{"compound": "bare (010) surface of NiSi (space group Pnma, b < a and b < c)", "system": "surface Ni atom (bonded to 4 Si, and to Br of the adsorbate; 0.2 Å above the adsorbate-free surface's top heavy atom) beside intact adsorbed HBr, adsorbate coverage of 0.89 per nm²", "method": "PBEsol ΔSCF on r²SCAN+rVV10 geometries", "remark": "its lab check passed, but had no case like this; the thin slab distorts; the surface is metastable, as it has a lower form; at best metastable, as a reacted form is lower", "Ni 2p3/2 binding energy shift relative to the substrate peak [eV]": -0.82}